Simulation summary

When GaSb (F-43m) with Te on 3.12% of the Sb sites (5.5×10²⁰ cm⁻³) (periodic array of neutral dopants, at the undoped r2SCAN+rVV10 lattice, no spin-orbit coupling) is calculated with DFT (r2SCAN) (remark: not checked against measurements; the sampled k-points may miss some valleys), the electron Fermi energy referenced to the conduction band edge is 0.534 eV.
We ran DFT (r2SCAN) on cubic SrTiO3 (Pm-3m) with F at 1.23% of the O positions and a dopant density of 6.2 × 10²⁰ /cm³ (periodic charge-neutral doping, pristine r2SCAN lattice constants, SOC not included) (remark: not checked against measurements; forms that distort the whole host were lower) and found that its electron Fermi energy (E_F − E_c) with the donors replaced by host atoms and their electrons compensated by jellium is 0.112 eV.
We ran DFT (r2SCAN) on BP (F-43m) with 6.25% of the P atoms replaced by Te (2.7×10²¹ cm⁻³) (periodic charge-neutral doping, pristine r2SCAN lattice constants, SOC not included) (remark: not checked against measurements) and found that its electron Fermi energy (E_F − E_c) with the donors replaced by host atoms and their electrons compensated by jellium is 0.469 eV.
When Si3Ge (P-4m2) with a substitutional Bi concentration of 1.9×10²⁰/cm³ (0.521% of Si lattice sites) (ordered alloy, charge-neutral dopants repeated periodically, Si_2Ge_2-coordinated site, cell at the pristine-host r2SCAN lattice, site symmetry mm2 (C2v), spin-orbit omitted) is calculated with LAK on r2SCAN geometries (remark: not checked against measurements; another form is close in energy, and other methods may prefer it; the sampled k-points may miss some valleys), the electron Fermi energy (E_F − E_c) with the donors replaced by host atoms and their electrons compensated by jellium is 0.200 eV.
When MgZnO2 (Pmc2₁) containing 6.6×10²⁰ cm⁻³ In dopants on Zn sites (In occupancy of 3.12% of the Zn sites) (ordered alloy, neutral dopants in a periodic supercell, undoped r2SCAN lattice parameters, without SOC) is calculated with TASK on r2SCAN geometries (remark: not checked against measurements), the electron Fermi energy (E_F − E_c) with the donors replaced by host atoms and their electrons compensated by jellium is 0.691 eV.
We ran HSE06 on r2SCAN geometries on bulk AlSb (F-43m) in which 3.12% of the antimony sites are occupied by tellurium (impurity density 5.4×10²⁰ cm⁻³) (neutral dopants in a periodic supercell, lattice constants fixed at the undoped r2SCAN+rVV10 values, without SOC) (remark: not checked against measurements; the sampled k-points may miss some valleys) and found that its electron Fermi energy (E_F − E_c) with the donors replaced by host atoms and their electrons compensated by jellium is 0.188 eV.
We ran DFT (r2SCAN) on Zn2SnO4 (P4122) with Sb on 6.25% of the Sn sites (7.7×10²⁰ cm⁻³) (periodic array of neutral dopants, at the undoped r2SCAN lattice, no spin-orbit coupling) (remark: not checked against measurements) and found that its electron Fermi energy (E_F − E_c) with the donors replaced by host atoms and their electrons compensated by jellium is 0.969 eV.
We ran TASK on r2SCAN geometries on InGaZnO4 (R3m) doped with tantalum to 4.9×10²⁰ atoms/cm³ (4% of the indium sites) (periodically doped crystal, Ga and Zn segregated by layer, neutral dopants, cell held at the pristine r2SCAN size and shape, no spin-orbit interaction) (remark: not checked against measurements) and found that its Fermi energy referenced to the CBM (RBA, dopant-free host, same electron density) is 1.051 eV and its density of states at E_F with the host bands unperturbed and E_F shifted to give the same electron concentration is 1.7e+21 per eV per cm³.
When bulk GaSb (F-43m) in which 1.56% of the gallium sites are occupied by tin (impurity density 2.7×10²⁰ cm⁻³) (neutral dopants in a periodic supercell, lattice constants fixed at the undoped r2SCAN+rVV10 values, without SOC) is calculated with DFT (r2SCAN) (remark: not checked against measurements; the sampled k-points may miss some valleys), the electron Fermi energy (E_F − E_c) with the donors replaced by host atoms and their electrons compensated by jellium is 0.422 eV.
We ran DFT (r2SCAN) on diamond (Fd-3m) with 0.781% of the C atoms replaced by As (1.4×10²¹ cm⁻³) (periodic charge-neutral doping, pristine r2SCAN lattice constants, SOC not included) (remark: not checked against measurements) and found that its Fermi energy referenced to the CBM (RBA, dopant-free host, same electron density) is 0.271 eV and its density of states at E_F with the host bands unperturbed and E_F shifted to give the same electron concentration is 7.9e+21 per eV per cm³.
When BP (F-43m) with Ge on 1.56% of the B sites (6.7×10²⁰ cm⁻³) (periodic array of neutral dopants, at the undoped r2SCAN lattice, no spin-orbit coupling) is calculated with LAK on r2SCAN geometries (remark: not checked against measurements), the electron Fermi energy (E_F − E_c) with the donors replaced by host atoms and their electrons compensated by jellium is 0.188 eV.
When As-doped ZnO (P63mc, 2.78% of Zn sites substituted, 1.2×10²¹ cm⁻³) (neutral-dopant supercell, cell held at the pristine r2SCAN lattice, mirror-only site symmetry, spin-orbit coupling omitted) is calculated with TASK on r2SCAN geometries (remark: not checked against measurements; another form is close in energy, and other methods may prefer it), the Fermi energy referenced to the CBM (RBA, dopant-free host, same electron density) is 1.139 eV and the density of states at E_F with the host bands unperturbed and E_F shifted to give the same electron concentration is 2e+21 per eV per cm³.
We ran TASK on r2SCAN geometries on InN:Sn (P6₃mc) with [Sn] = 4.5×10²⁰ cm⁻³ (1.39% of In sites) (periodic charge-neutral doping, pristine r2SCAN lattice constants, SOC not included) (remark: not checked against measurements) and found that its electron Fermi energy referenced to the conduction band edge is 1.177 eV.
When Zn2SnO4 (P4122) with 6.25% F substitution for O (3.1×10²¹ cm⁻³) (periodic array of neutral dopants, site beside 3 Zn and 1 Sn, at the undoped r2SCAN lattice, site symmetry 1, no SOC) is calculated with TASK on r2SCAN geometries (remark: not checked against measurements; another form is close in energy, and other methods may prefer it), the electron Fermi energy (E_F − E_c) with the donors replaced by host atoms and their electrons compensated by jellium is 1.843 eV.
We ran LAK on r2SCAN geometries on InGaZnO4 in the R3m structure with 25% Sb occupancy of the Zn positions (dopant density 3.1×10²¹ cm⁻³) (crystal with separate Ga and Zn layers, periodic neutral impurities, cell held at the host r2SCAN lattice, point group 1 at the dopant, SOC neglected) (remark: not checked against measurements; the host is distorted throughout the cell; another form is close in energy, and other methods may prefer it) and found that its Fermi energy referenced to the CBM (RBA, dopant-free host, same electron density) is 1.952 eV and its density of states at E_F with the host bands unperturbed and E_F shifted to give the same electron concentration is 3.4e+21 per eV per cm³.
When cubic SrTiO3 (Pm-3m) with Nb at 3.7% of the Ti positions and a dopant density of 6.2 × 10²⁰ /cm³ (periodic charge-neutral doping, pristine r2SCAN lattice constants, SOC not included) is calculated with LAK on r2SCAN geometries (remark: not checked against measurements; forms that distort the whole host were lower), the electron Fermi energy (E_F − E_c) with the donors replaced by host atoms and their electrons compensated by jellium is 0.109 eV.